DFT results

1. reaction Mo((CH3)3CN)2(N(CH3)2)2* → Mo((CH3)3CN)(N(CH3)2)2* + (CH3)3CN* on Mo(110) precovered with 2.3 (CH3)3CN per nm², A = 1.75 nm²: harmonic transition-state theory on RPBE//rev-vdW-DF2 (remark: may be too fast, as any rise to the separated fragments isn't counted) decadic logarithm of the reactive sticking coefficient at 300 °C in the absence of blocking by the layer -56.3
2. POF3 dissociation to PF3 + O on Ir(111) with 2.9 preadsorbed PF3 per nm², A = 1.03 nm²: harmonic transition-state theory on rev-vdW-DF2 (remark: this method missed its lab check on clean surfaces' barriers; any barrier to entering the layer is left out) decadic logarithm of the reactive sticking coefficient at 300 °C in the absence of blocking by the layer -0.5
3. the reaction H2* → 2 H* on Al-terminated θ-CuAl2(001) precovered with 9.6 Cl per nm², 1.46 nm² cell: harmonic transition-state theory on RPBE//rev-vdW-DF2 (remark: the layer has a lower arrangement that the search missed; the saddle has no imaginary mode on a rigid slab; the surface itself rearranges; may include a further rebuilding of the surface; DFT didn't follow the whole path) decadic logarithm of the reactive sticking coefficient at 300 °C in the absence of blocking by the layer -11.8
4. reaction Ti(N(CH3)2)3(Cp)* → Ti(N(CH3)2)3* + (Cp)* on Si-terminated C54-TiSi2(111): harmonic transition-state theory on RPBE//rev-vdW-DF2 (remark: a much lower path may exist; DFT didn't follow the whole path) base-10 logarithm of the reactive sticking coefficient at 300 °C -22.7
5. the reaction SiH4* → SiH3* + H* on Co/Si-terminated CoSi(100) precovered with 20.5 Co per nm², 1.17 nm² cell: harmonic transition-state theory on rev-vdW-DF2 (remark: this method missed its lab check on clean surfaces' barriers; the barrier may be too low, as DFT didn't follow the whole path) base-10 logarithm of the reactive sticking coefficient at 300 °C 0.0
6. the reaction Ni(CO)4* → Ni(CO)3* + CO* on Al/Ni-terminated NiAl(110) precovered with 5.3 CH3 per nm², 0.94 nm² cell: harmonic transition-state theory on optB88-vdW//rev-vdW-DF2 (remark: the same calculation in rev-vdW-DF2 missed its lab check on clean surfaces' barriers; counts from the reactant's rearranged layer; the top may be too high, as its layer is in a higher form than the reactant's; any barrier to entering the layer is left out; may be too fast, as any rise to the separated fragments isn't counted) decadic logarithm of the reactive sticking coefficient at 300 °C in the absence of blocking by the layer -2.5
7. RhCl(CO)2(ads) → Rh(CO)2(ads) + Cl(ads) on Rh(111) at a B precoverage of 23.8 nm⁻², A = 1.01 nm²: harmonic transition-state theory on RPBE//rev-vdW-DF2 (remark: the layer has a lower arrangement that the search missed; the barrier may be too high, as the path starts above the reactants' lowest state; the saddle has no imaginary mode on a rigid slab; the surface itself rearranges; the layer rearranges into a lower form than its reference; may be too fast, as any rise to the separated fragments isn't counted) base-10 logarithm of the reactive sticking coefficient at 300 °C 0.0
8. Si2H6* → 2 SiH3* on Si-precovered Ru(0001) (11.8 Si/nm²), A = 1.02 nm²: harmonic transition-state theory on RPBE//rev-vdW-DF2 (remark: the layer has a lower arrangement that the search missed; a lower path, on which other bonds change too, may exist) base-10 logarithm of the reactive sticking coefficient at 300 °C -13.9
9. CoH(PF3)4(ads) → CoH(PF3)3(ads) + PF3(ads) on mixed-terminated (Al/Co) CoAl(110): harmonic transition-state theory on RPBE//rev-vdW-DF2 (remark: only an estimate, as no saddle converged; a reactant or product has no intact minimum; further bonds break past the saddle) base-10 logarithm of the reactive sticking coefficient at 300 °C -25.1
10. surface reaction ScCl3(ads) → ScCl2(ads) + Cl(ads) on Al3Sc(111) (Al/Sc termination, Al precoverage 16.4 nm⁻²), A = 1.16 nm²: harmonic transition-state theory on optB88-vdW//rev-vdW-DF2 (remark: the same calculation in rev-vdW-DF2 missed its lab check on clean surfaces' barriers; the barrier may be too high, as the path starts above the reactants' lowest state; the surface itself rearranges; the layer rearranges into a lower form than its reference; may be too fast, as any rise to the separated fragments isn't counted) base-10 logarithm of the reactive sticking coefficient at 300 °C 0.0
11. dissociation step O2(ad) → 2 O(ad) on tetragonal MoSi2(112) with Si termination and 7.3 × 10¹⁴ preadsorbed O atoms per cm², A = 1.24 nm²: harmonic transition-state theory on r2SCAN+rVV10//rev-vdW-DF2 (remark: the same calculation in rev-vdW-DF2 missed its lab check on clean surfaces' barriers; the layer has a lower arrangement that the search missed; the surface itself rearranges; counts from the reactant's rearranged layer; the top may be too high, as its layer is in a higher form than the reactant's; may include a further rebuilding of the surface; any barrier to entering the layer is left out) decadic logarithm of the reactive sticking coefficient at 300 °C in the absence of blocking by the layer 0.0
12. AlH2I(ads) → AlHI(ads) + H(ads) on IrAl(110) with mixed Al/Ir termination: harmonic transition-state theory on rev-vdW-DF2 (remark: this method missed its lab check on barriers) base-10 logarithm of the reactive sticking coefficient at 300 °C 0.0
13. H2O* dissociation into OH* and H* on Si-terminated CoSi2(111) with 10.8 preadsorbed O atoms per nm², A = 1.12 nm²: harmonic transition-state theory on optB88-vdW//rev-vdW-DF2 (remark: the same calculation in rev-vdW-DF2 missed its lab check on clean surfaces' barriers; the layer has a lower arrangement that the search missed; the barrier may be too high, as the path starts above the reactants' lowest state; the surface itself rearranges; counts from the reactant's rearranged layer; the top may be too high, as its layer is in a higher form than the reactant's; may include a further rebuilding of the surface; may be too fast, as any rise to the separated fragments isn't counted) decadic logarithm of the reactive sticking coefficient at 300 °C in the absence of blocking by the layer -10.5
14. reaction Ru(acac)2(CO)2* → Ru(acac)2(CO)* + CO* on Al-terminated RuAl(100) precovered with 1.9 acac per nm², 1.61 nm² cell, acac: acetylacetonate: harmonic transition-state theory on optB88-vdW//rev-vdW-DF2 (remark: the same calculation in rev-vdW-DF2 missed its lab check on clean surfaces' barriers; the barrier may be too high, as the path starts above the reactants' lowest state; the saddle has no imaginary mode on a rigid slab; any barrier to entering the layer is left out; may be too fast, as any rise to the separated fragments isn't counted) decadic logarithm of the reactive sticking coefficient at 300 °C in the absence of blocking by the layer 0.0